When the (100) surface of LiEuO2 (Pnma) (16.9 Å film) is calculated with GGA-PBEsol, the E_surf is 1.18 J m⁻². When the (10-11) surface of Sr4In2Ga (R-3m) (4.8 Å film) is calculated with GGA-PBEsol, the E_surf is 0.63 J m⁻².